Q: What does r²SCAN give for S trapped at a vacancy of N in TiAlN2 [I41/amd] (S next to 3 Al and 3 Ti and 2 N, including the vacancy's formation, S taken from H2S with release of H2, removed N referred to the pure element) (remark: not checked against measurements)?
A: The E_sol (no ZPE) is 4.17 eV and the ZPE-corrected solution energy is 4.11 eV.